{"formula": "LaPdSi", "sg": "P63/mmc", "case": "(11-20) surface, 4.2 Å film", "xc": "MS-PBEl", "electron work function [eV]": 3.43}
{"formula": "(10-10)-oriented Cu₃Ge surface", "sg": "P6₃/mmc", "case": "13.6 Å slab", "lab value": "Cu3Ge (ε1, orthorhombic, Pmmn): work function 4.47 eV (film, epitaxial on c-plane sapphire, average, calibrated against HOPG, KPFM)", "xc": "DFT (r2SCAN)", "electron work function [eV]": 4.69}
{"formula": "(11-20)-oriented Ag₂AlCuSc₄ surface", "sg": "R-3m", "case": "11.8 Å slab", "xc": "HISS", "electron work function [eV]": 3.75}
{"formula": "TiIn", "sg": "Pmma", "case": "(100) surface, 9.7 Å film", "xc": "hybrid DFT (HSE06)", "electron work function [eV]": 4.20}
{"formula": "(110)-oriented Ca₃Ge₄Zn₂ surface", "sg": "C2/m", "case": "11.7 Å slab", "xc": "DFT (r2SCAN)", "electron work function [eV]": 3.24}
{"formula": "(110)-oriented AgIn₄ surface", "sg": "I4/m", "case": "9.8 Å slab", "xc": "DFT (PBEsol)", "remark": "doubtful: the cells may differ in a second way, such as a distortion that only some of them made, so their differences needn't come from the stated change", "electron work function [eV]": 3.91}
{"formula": "(010)-oriented NbW surface", "sg": "Cmmm", "case": "9.1 Å slab", "xc": "LDA+SOC", "electron work function [eV]": 4.84}
{"formula": "AsBiHg", "case": "(11-20) thin film, thickness ~8 Å, In replacing the outermost Hg atoms", "xc": "DFT (PBEsol)", "electron work function [eV]": 3.90}
{"formula": "Y2Ni2Sn", "sg": "Immm", "case": "(010) surface, 11.1 Å film", "xc": "HSE12", "electron work function [eV]": 3.62}
{"formula": "(10-10)-oriented SbSc₂Se surface", "sg": "R-3m", "case": "10.2 Å slab", "xc": "DFT (r2SCAN)", "electron work function [eV]": 3.71}
{"formula": "NiAs-type NbS", "sg": "P63/mmc", "case": "(11-20) surface, 9.8 Å film", "xc": "DFT (PBEsol)", "electron work function [eV]": 4.00}
{"formula": "(10-11)-oriented Ag₂Li₂P₂Sr surface", "sg": "R-3m", "case": "3.7 Å slab", "xc": "rev-vdW-DF2", "electron work function [eV]": 3.40}
{"formula": "Ag2Al", "sg": "C2/c", "case": "(110) surface, 8.2 Å film", "xc": "hybrid DFT (HSE06)", "remark": "doubtful: a label or description may not fit the structure that was computed", "electron work function [eV]": 4.20}
{"formula": "TaFeB4", "sg": "P6/mmm", "case": "(11-20) surface, 9.3 Å film", "xc": "hybrid DFT (HSE06)", "remark": "doubtful: the cells may be in different spin or electronic states, so their differences needn't come from the stated change", "electron work function [eV]": 4.97}
{"formula": "(11-20)-oriented As₄B₅Sb surface", "sg": "R3m", "case": "5.2 Å slab", "xc": "DFT (PBEsol)", "electron work function [eV]": 5.43}
{"formula": "As₂HfNi", "case": "(001) thin film, thickness ≈ 13 Å, indices referred to the ordered cell, Bi substituted for the outermost As", "xc": "DFT (LDA)", "electron work function [eV]": 4.21}
{"formula": "(010)-oriented Mo₂Si₈VW surface", "sg": "Cmm2", "case": "3.9 Å slab", "xc": "r2SCAN+rVV10+SOC", "electron work function [eV]": 4.48}
{"formula": "(010)-oriented Al₃PtRhRu surface", "sg": "Amm2", "case": "6.2 Å slab", "xc": "DFT (LDA)", "electron work function [eV]": 4.91}
{"formula": "(100)-oriented NPtScTi₂ surface", "sg": "I4/mcm", "case": "8.5 Å slab", "xc": "r2SCAN+SOC", "electron work function [eV]": 3.04}
{"formula": "Se₆VZr₂", "sg": "R-3", "case": "two-dimensional crystal, 2-layer slab", "xc": "r2SCAN+D3(BJ)", "electron work function [eV]": 5.88}
{"formula": "(010)-oriented CoHfSi₂Zr surface", "sg": "C2/m", "case": "5.8 Å slab", "xc": "DFT (r2SCAN)", "electron work function [eV]": 4.17}
{"formula": "BaAg4Sb2", "sg": "P42/mnm", "case": "(100) surface, 12.7 Å film", "xc": "DFT (r2SCAN)", "electron work function [eV]": 4.21}
{"formula": "(110)-oriented AgGaInLa surface", "sg": "F-43m", "case": "10.0 Å slab", "xc": "r2SCAN+rVV10", "electron work function [eV]": 3.60}
{"formula": "SrMgZn2", "sg": "R-3m", "case": "(11-20) surface, 4.6 Å film", "xc": "DFT (LDA)", "electron work function [eV]": 2.60}
{"formula": "PdS", "sg": "P63/mmc", "case": "(11-20) surface, 5.4 Å film", "xc": "DFT (r2SCAN)", "electron work function [eV]": 5.23}
{"formula": "(001)-oriented RhSn₄ surface", "sg": "I4₁/acd", "case": "5.8 Å slab", "xc": "DFT (r2SCAN)", "electron work function [eV]": 4.26}
{"formula": "VSn2Se6", "sg": "R-3", "case": "sheet, 1 layer", "xc": "r2SCAN+D3(BJ)", "remark": "not the ground state; doubtful", "electron work function [eV]": 5.95}
{"formula": "Mo₄TaW₄", "case": "(100) thin film, thickness ≈ 10 Å, indices referred to the ordered cell, Nb substituted for the outermost Mo", "xc": "BEEF-vdW", "electron work function [eV]": 4.20}
{"formula": "(11-20)-oriented C₄Nb₃W surface", "sg": "R-3m", "case": "4.7 Å slab", "xc": "hybrid DFT (HSE06)", "electron work function [eV]": 4.13}
{"formula": "(10-10)-oriented Ge₃Y₂Zn₆ surface", "sg": "P-62m", "case": "6.5 Å slab", "xc": "SG4", "electron work function [eV]": 3.59}
{"formula": "CaMgAuAl", "sg": "C2/m", "case": "(001) surface, 22.7 Å film", "xc": "DFT (PBEsol)", "electron work function [eV]": 3.35}
{"formula": "Ca₂GeNi₂", "case": "(100) thin film, thickness ≈ 9 Å, indices referred to the ordered cell, Ba substituted for the outermost Ca", "xc": "DFT (PBEsol)", "electron work function [eV]": 1.97}